Calculated properties

r²SCAN run on diamond cubic elemental silicon [Fd-3m, #227], substitutional C next to H at an interstitial site (C_Si–H_i), charge 0, C3v symmetry, local vibrational mode: the highest of 4, mainly a stretch of C-H finished: harmonic wavenumber = 2544 cm-1, harmonic wavenumber (64-site cell, one k-point) = 2559 cm-1, harmonic wavenumber (D in place of the defect's H) = 1868 cm-1, harmonic wavenumber (¹³C in place of ¹²C at the defect's C) = 2536 cm-1
ωB97X-D3(BJ) run on gaseous Ni(CO)⁺, doublet, cation of: carbonylnickel finished: harmonic wavenumber (mode 1 of 4 in ascending order) = 299 cm-1, harmonic wavenumber (mode 2 of 4 in ascending order) = 299 cm-1, harmonic wavenumber (mode 3 of 4 in ascending order) = 343 cm-1, harmonic wavenumber (mode 4 of 4 in ascending order) = 2338 cm-1
PBEsol at r2SCAN's lattice run on monoclinic HfO2 [P21/c], interstitial H, charge +1, C1 symmetry, local vibrational mode: the 2nd highest of 2, a bend or wag of H across its bond to O finished: harmonic wavenumber = 926 cm-1
PBEsol run on AlN(10-10) fully covered with Al–NH2 and N–H groups (one adsorbate per top-layer Al or N), band of the wag of NH2 bonded to Al (mixed with the torsion of NH2 bonded to Al; 5 modes per cell) at the reacting site before the step N-H* + MoO2Cl2 → N-MoO2Cl* + HCl, 0.9 nm² cell (remark: less sure, as it couples to atoms that were held) finished: harmonic wavenumber (intensity-weighted mean) = 631 cm-1
rev-vdW-DF2 run on amorphous Ta2O5 slab bearing 4.7 OH per square nanometer of surface, band of the torsion of OH bonded to Ta (mixed with the Ta-O stretch of OH bonded to Ta; one mode per cell), 1.3 nm² cell (remark: such values missed their lab check in r2SCAN+rVV10; one small patch, and a learned potential made the glass) finished: harmonic wavenumber = 671 cm-1
r²SCAN run on alpha-quartz silicon(IV) oxide [P3221, #154], C atom occupying a Si lattice site (CSi), charge 0, C2 symmetry, local vibrational mode: the 6th highest of 6, in a phonon gap (remark: its lab check passed, but had no case like this; may lie within the host's longitudinal optical band) finished: harmonic wavenumber = 905 cm-1, harmonic wavenumber (¹³C in place of ¹²C at the defect's C) = 899 cm-1
HSE06 at r2SCAN's lattice run on cubic gallium monoarsenide, Be atom occupying a Ga lattice site (BeGa), charge -1, Td symmetry, local vibrational mode: the only one, 3-fold degenerate finished: harmonic wavenumber (64-site cell, one k-point) = 479 cm-1
PBEsol run on surface-hydroxylated α-Al2O3(0001) with bridge-bonded OH at an areal density of 15.3 nm⁻², band of the antisymmetric Mo-F stretch of F bonded to Mo (mixed with the bend of OH bonded to two Al; the higher in wavenumber of 2 such; one mode per cell) at the reacting site after the step O-H* + MoF6 → O-MoF5* + HF, 1.4 nm² cell (remark: such values missed their lab check in r2SCAN+rVV10; the product may have lower forms; less sure, as it couples to atoms that were held) finished: harmonic wavenumber = 607 cm-1